SCAN predicts that LaCoAl4 in Pmma has a density of states N(E) averaged over approximately E$_{F}$ ± 0.4 eV of 0.260 states/eV per atom.